Calculated properties

r²SCAN gives Ag2Se [Pbcm] a density of 7.17 g/cm³, an energy above competing phases of -62 meV/atom and a cohesive energy of 2.89 eV/atom. Measurements on Ag2Se (P212121) find a cohesive energy of 2.91 eV per atom (heats of formation). Measurements on Ag2Se (α, orthorhombic, P212121) find a density of 8.24 g/cm³ (X-ray).